DFT results

Compound	Symmetry	System	Method	Remark	Result
MoO$_2$F$_2$* + B* -> MoO$_2$F* + BF* on Mo (110)	-	-	harmonic transition-state theory on optB88-vdW//rev-vdW-DF2	the same calculation in rev-vdW-DF2 missed its lab check on barriers; the barrier may be too low, as DFT didn't follow the whole path; a lower minimum lies just before the saddle	log10 k$_{fwd}$ (s⁻¹ per site, unit coverages) at 200 °C 7.9; log10 k$_{fwd}$ (s⁻¹ per site, unit coverages) at 300 °C 8.7; log10 k$_{fwd}$ (s⁻¹ per site, unit coverages) at 400 °C 9.3
F$_2$(ads) on bare cubic-phase TaN(100), distorted	-	coverage 0.65 per nm², reacted: split into 2 × F (on Ta), 1 F-F bond opened	r²SCAN+rVV10	the thin slab distorts; the surface is metastable, as it has a lower form	shortest adsorbate–surface F–Ta distance 1.90 Å
freestanding β-phase ZrNCl monolayer with one N atom replaced by Cl	-	-	rev-vdW-DF2	depends on the cell's size; a carrier spreads over the cell; the same atoms are lower as another defect; such values missed their lab check	(0/+) CTL above the VBM 1.48 eV; (0/+) CTL below the CBM 0.43 eV; vacuum-aligned ε(+1/0) -5.40 eV
the second transition state in the aqueous cleavage of the Si-N bond of Si(NH2)3-NHSiF3 (a cluster model of silicon nitride) by water (helped by H3PO4)	-	3 further explicit waters, etchant at 1 mol/L, associative path; at this point: H transfer	ωB97M-V/SMD//B3LYP-D4	-	Si–N(leaving group) Wiberg bond index 0.71; q$_{IAO}$(central Si) 1.75 e; q$_{IAO}$(leaving N) -1.21 e
antipolar orthorhombic (Pbca) ZrO2 with Ge on 3.12% of the cation sites	-	stress-free, one quasi-random Zr31GeO64 cell	DFT-PBEsol	not checked against measurements	shortest axis of the pseudocubic unit cell 5.018 Å; intermediate pseudocubic lattice constant 5.064 Å; longest pseudocubic lattice constant 5.234 Å
dissociative (e,2e) reaction of gas-phase TaCl$_4$(OCH$_2$CF$_3$) leading to neutral TaCl$_4$ and structurally rearranged OCH$_2$CF$_3$⁺	-	-	B2GP-PLYP-D3(BJ)//ωB97X-D3(BJ)	not checked against measurements	reaction threshold energy from thermochemistry at 0 K 12.02 eV
monoclinic (P21/c) Hf0.5Zr0.5O2 with Sc on 6.25% of the cation sites and compensating vacancies on 1.56% of the O sites	-	clamped to the polar phase's (111) plane at -2% biaxial strain, in its own lowest orientation, one quasi-random Hf15Zr15Sc2O63 cell	r²SCAN+rVV10	the monoclinic phase is strongly distorted	effective coordination number around Sc 5.8; mean interatomic distance from Sc to its bonded neighbors 2.123 Å; effective coordination number around Hf 6.4; mean interatomic distance from Hf to its bonded neighbors 2.111 Å; effective coordination number around Zr 6.3; mean interatomic distance from Zr to its bonded neighbors 2.124 Å
amorphous In-Ga-Zn oxide (In:Ga:Zn = 3:2:1)	-	O atom (bonded to 2 In and 1 Zn at 2.06 to 2.09 Å), defect-free, quenched sample 1	LAK on r²SCAN geometries	such values missed their lab check; a learned potential made the glass	oxygen-17 quadrupolar coupling C_Q 2.89 MHz
reaction SiH4* + I* → SiH3* + HI* on Si-terminated ZrSi2(021) (axes c < a < b)	-	-	optB88-vdW//rev-vdW-DF2	not checked against measurements	reaction energy relative to isolated adsorbed species, without coadsorbate interactions 0.67 eV
non-crystalline InGaZnO$_4$ formed by cooling at 3 kelvin per picosecond	-	Ga atom (bonded to 5 O; 3.75 Å from the defect) at an O vacancy (charge 0; the missing O was bonded to 2 Ga and 2 Zn; nearest metals Ga at 1.5 Å, Zn at 1.8 Å, Zn at 1.9 Å, Ga at 2.4 Å and Zn at 3.5 Å)	HSE06 on r²SCAN geometries	such values missed their lab check; a learned potential made the glass; the sign means little, as η is near 1	⁷¹Ga C_Q 9.5 MHz
diamond cubic Si	Fd-3m	Sn on Si's site next to interstitial N, in its lowest form at each charge	DD-r²SCAN	-	trace of the relaxation volume tensor for q = +1, E$_F$ at the VBM 17.2 Å3; charge-state +1 relaxation volume, Fermi level pinned to the conduction band edge 14.4 Å3; lower bound over defect orientations of the formation energy change per unit tensile biaxial strain in the (001) plane, charge +1, Fermi level at VBM -220 meV/%; largest (most positive) strain derivative of the formation energy among defect orientations, (001) biaxial tension, charge state +1, Fermi level at the valence band maximum 38 meV/%; strain derivative of the defect formation energy for uniaxial stress along [110] (tensile strain positive), charge state +1, E$_F$ at the VBM, minimum over defect orientations -134 meV/%; max. dE_f/dε over orientations (uniaxial stress ∥ [110], tensile ε > 0, q = +1, E$_F$ = E$_{VBM}$) 100 meV/%
gas-phase reaction BH(NMe2)2 → B(NMe2)2 + H	-	-	a collision-limit estimate on ωB97M(2)//PBE0-D3(BJ)	not checked against measurements	maximum possible log10 k∞ at 200 °C, k∞ in s⁻¹ -32.1; maximum possible log10 k∞ at 300 °C, k∞ in s⁻¹ -23.5; maximum possible log10 k∞ at 400 °C, k∞ in s⁻¹ -17.4
CH$_2$* + O* -> CH* + OH* on Ni (111)	-	-	rev-vdW-DF2	this method missed its lab check	barrier height from the separately adsorbed reactants 1.18 eV
GaP	-	substitutional Ti impurity at the Ga site, +1 charge state, 1 × 10²⁰ defects per cm³, excluding phonon scattering by free carriers	r²SCAN + T-matrix and Boltzmann transport	this method missed its lab check on dopants that give free carriers; the defect's scattering is probably a little low	lattice thermal conductivity (LTC) at T = 200 K 70.4 W/m·K; lattice thermal conductivity (LTC) at T = 400 K 39.4 W/m·K; lattice thermal conductivity (LTC) at T = 600 K 27.8 W/m·K
bare W(110) slab	-	reaction Ru(tmm)(CO)3 → Ru(tmm)(CO)2* + CO* (Ru(tmm)(CO)3 = tricarbonyl(trimethylenemethane)ruthenium) at a full inhibitor layer of butanethiol (bound by BuSH → C4H9* + S* + ½ H2; 2.7 per nm²), less one molecule per cell,, lateral cell area: 1.48 nm²	r²SCAN+rVV10	an unconfirmed saddle; the inhibitors move aside, over an unknown barrier	atoms-in-molecules (AIM) charge of the reacting Ru atom at the transition state 0.32 e; atoms-in-molecules (AIM) charge of the reacting C atom at the transition state 0.06 e
a single Mo adatom on Ru(0001) with Pb in a quarter of its top layer	-	-	DFT-PBEsol	the same calculation in r2SCAN+rVV10 missed its lab check on metal adatoms; the adatom is metastable, as it's lower once it enters or rearranges the surface; the added element's arrangement is assumed	adsorption energy relative to the free atom (negative = bound) -5.681 eV
a-SiO$_2$ slab with 4.1 surface OH per nm²	-	reaction [C2F3O2]* + Mo(CO)6 → [C2F3O2]Mo(CO)5* + CO at a full inhibitor layer of CF3COOH (bound by CF3COOH + OH* → C2O2F3* + H2O; 3.4 per nm²), less one molecule per cell,, lateral cell area: 1.45 nm²	r²SCAN+rVV10	not checked against measurements; one patch of a glass that a learned potential made; the separated products may be too high; the slab has a lower form	overall reaction energy, separated reactants to separated products 0.81 eV
Ni3Sn2	Pnma	r2SCAN structure, axes b < a < c	HSE06 + Boltzmann transport with a constant mean free path	the same calculation in r2SCAN missed its lab check	low-field Hall coefficient R$_0$ for H ∥ a at T = 295 K 1.64 ×10⁻¹⁰ m³/C; ordinary low-field Hall coefficient R$_H$ for B ∥ b at 295 K (negative for electrons) 3.00 ×10⁻¹⁰ m³/C; initial slope dρ_H/dB of the ordinary Hall resistivity at 295 K for B ∥ c (negative if electron-like) 0.526 ×10⁻¹⁰ m³/C; direction-averaged ordinary low-field Hall coefficient R$_H$ at 295 K (negative for electrons) 1.73 ×10⁻¹⁰ m³/C
sublimation Ga2(C2H4S2)2(Me)2(s) → Ga2(C2H4S2)2(Me)2(g) (C2H4S2 has SMILES [S-]CC[S-])	-	molecular solid, space group: P-1, formula units per primitive cell: 1	r²SCAN+rVV10//rev-vdW-DF2	the same calculation in rev-vdW-DF2 missed its lab check on differences between like compounds; a free molecule has an imaginary mode	magnitude of the static lattice energy (vibrations neglected) 140.3 kJ/mol; heat of sublimation at 298 K 133.5 kJ/mol
hexagonal CdS	-	substitutional Ru impurity at the Cd site	DFT-HSE06	-	emission linewidth at 300 K for electron capture by the +2 charge state 0.39 eV
In$_3$La	Pm-3m	at the r2SCAN equilibrium geometry	LAK	-	average Fermi velocity 8.99 ×10⁵ m/s
CF$_3$COOH on amorphous Al$_2$O$_3$ with 7.2 OH/nm²	-	undissociated, 0.90 molecules/nm²	rev-vdW-DF2//r²SCAN+rVV10	not checked against measurements; one small patch, and a learned potential made the glass; the surface is metastable, as it has a lower form; at best metastable, as a reacted form is lower in r2SCAN+rVV10	binding energy to the surface (negative if bound) -1.24 eV
atomic nitrogen adsorbate layer on the Sc/Si-terminated ScSi(010) slab (bulk cell with c < a < b)	-	simulation cell of 1.16 nm² in the surface plane	RPBE//rev-vdW-DF2	not checked against measurements; the surface itself rearranges; lies above a mixture of thinner and denser layers in rev-vdW-DF2	adsorbate formation energy averaged over the layer, 6.9 nm⁻², with the chemical potential set by N$_2$(g) -0.74 eV; adsorbate formation energy averaged over the layer, 8.6 nm⁻², with the chemical potential set by N$_2$(g) -0.78 eV
single gas-phase pair of neutral Cr and Ni atoms	-	most stable electronic state found	scalar-relativistic r²SCAN	-	energy of the HOMO with the atoms 0.25 Å apart -5.23 eV; energy of the HOMO with the atoms 0.3 Å apart -5.59 eV; energy of the HOMO with the atoms 0.35 Å apart -4.64 eV; energy of the HOMO with the atoms 0.4 Å apart -5.58 eV; energy of the HOMO with the atoms 0.45 Å apart -5.46 eV; energy of the HOMO with the atoms 0.5 Å apart -5.10 eV
AlN	-	substitutional C impurity at the N site, μ$_{tot}$(q = 0) = 1 μB, μ$_{tot}$(q = -1) = 0 μB	DFT-r2SCAN	this level is far from its measurements; such values missed their lab check	Franck–Condon relaxation energy in charge state 0 after a vertical transition from charge state -1 0.68 eV; mean number of phonons emitted (Huang–Rhys factor) on relaxing in charge state 0 from the charge -1 geometry 10; ħω_eff, charge state q = 0, along the 0/-1 configuration coordinate 58 meV; Franck–Condon relaxation energy in charge state -1 after a vertical transition from charge state 0 0.77 eV; mean number of phonons emitted (Huang–Rhys factor) on relaxing in charge state -1 from the charge 0 geometry 11; ħω_eff, charge state q = -1, along the 0/-1 configuration coordinate 64 meV
gas-phase reaction [GeBr2]2 → 2 GeBr2	-	-	r²SCAN-D4//PBE0-D3(BJ)	not checked against measurements	dissociation enthalpy ΔH at 298 K 81.0 kJ/mol
gas-phase reaction GaH2(OMe) → GaH3 + HCHO	-	-	transition-state theory on r²SCAN-D4//PBE0-D3(BJ)	not checked against measurements; the saddle lies below the separated products	log10 of the high-pressure-limit rate constant in s⁻¹ at 200 °C -1.9; log10 of the high-pressure-limit rate constant in s⁻¹ at 300 °C 0.7; log10 of the high-pressure-limit rate constant in s⁻¹ at 400 °C 2.6
gas-phase reaction AlH2(NEt2) → AlH(NEt2) + H	-	-	PBE0-D3(BJ)	not checked against measurements	bond dissociation enthalpy at 298 K 336.5 kJ/mol; ΔS$_{rxn}$ at 298 K and 1 bar 122 J/(mol K)
borosilicate glass with an atomic ratio B:Si = 4:15 (modeled as Si$_{30}$B$_8$O$_{72}$)	-	one Ar atom	transition-state theory on rev-vdW-DF2 on r²SCAN+rVV10 geometries	not checked against measurements; the glass is a bond-switching model; uncertain by an order of magnitude or more; a real film may be far more permeable	5-cell median of log₁₀ permeability at 200 °C in the dilute limit, with permeability in mol·m/(m²·s·Pa) -25.2; 5-cell median of log₁₀ permeability at 400 °C in the dilute limit, with permeability in mol·m/(m²·s·Pa) -21.9; 5-cell median of log₁₀ permeability at 900 °C in the dilute limit, with permeability in mol·m/(m²·s·Pa) -18.5
Si-N bond breaking by HF + H$_3$O⁺ (aqueous, SiO_xN_y cluster model Si(OSiH$_3$)(NH$_2$)$_2$-NHSiH$_3$)	-	associative mechanism, 3 additional explicit waters, preformed etchant complex at 1 mol/L	LC-ωPBE-D3(BJ)/SMD//B3LYP-D4	this method missed its lab check; probably overstates the barrier, as another protonated group would leave first; ωB97M-V's Si-N barriers are far below those from measured etch rates	Gibbs energy of activation at 25 °C taken as the largest increase from the reactants or any preceding minimum 30.2 kJ/mol; log10 of the Eyring rate constant per bond (s⁻¹) at 25 °C and 1 M preassociated etchant 7.5
bare r-SnO$_2$(110) (r = rutile)	-	ligand transfer O* + Hhfac → O-H* + hfac*, which hands hfac to a top Sn atom (originally bonded to 5 O), lateral cell area of 1.29 nm²	r²SCAN+rVV10	not checked against measurements; a lower path may exist; sensitive to the slab's thickness	forward activation barrier starting from the adsorbed reactant 0.21 eV; transition state energy with respect to the separated reactants -1.54 eV; transition-state energy relative to the final state, E$_{TS}$ − E$_{FS}$ 1.70 eV; overall barrier height, max(E$_j$ − E$_i$) for state j after state i 0.21 eV
reaction Ni(CH2CHCH2)(Cp)* → Ni(cyclo[CCHCHCHCH])(CH2CHCH2)* + H* on Al/Ni-terminated NiAl(110)	-	-	harmonic transition-state theory on RPBE//rev-vdW-DF2	-	log10 of the reverse reaction rate per site in s⁻¹ at unit coverages and 300 °C 2.7; log10 of the reactive uptake coefficient per gas-surface collision at T = 300 °C -17.1